| crystal | case | method | remark | reaction energy per molecule, averaged over the layer [eV] | reaction energy for returning the most weakly bound molecule to the layer [eV] |
|---|---|---|---|---|---|
| bare Mo(110) surface | full inhibitor layer of methanethiol (bound by MeSH → CH3S* + ½ H2), inhibitor coverage 7.8 nm⁻² (molecules), 1.54 nm² cell | r²SCAN+rVV10 | this method missed its lab check on layers' densities and losses; its electronic state is in doubt | -2.23 | -1.57 |